Calculated properties

Q: What does rev-vdW-DF2 give for the reaction COOH* → CO2* + H* on Rh(100) (remark: this method missed its lab check)?
A: The activation energy from the adsorbed reactant is 1.04 eV.

Task: estimate the r2SCAN+rVV10//rev-vdW-DF2 result for the reaction Ru(cymene)(chd)* → Ru(cyclo[C(CH(CH2)(CH3))CHCHC(CH3)CHCH])(chd)* + H* on Ru(10-15) precovered with 5.9 NH per nm² (1.69 nm² cell, chd: 1,3-cyclohexadiene, cymene: p-cymene) (remark: the same calculation in rev-vdW-DF2 missed its lab check on clean surfaces' barriers; the layer rearranges into a higher form than its reference, and a lower one may exist; an adsorbate's ring lies on the surface, and has nearly left its metal; an adsorbed state may be short-lived; the search may have missed a lower arrangement of the layer; a lower path, on which other bonds change too, may exist).
Answer: activation energy from the adsorbed reactant 0.96 eV